{"formula": "interstitial B solute at the (113) twin grain boundary in C54-type TiSi2", "case": "1.4 solutes/nm², a < b < c setting", "xc": "DFT-r2SCAN", "remark": "not checked against measurements", "most-stable-site segregation energy, bulk TiSi2 same-site reference, negative when bound [eV]": -0.74}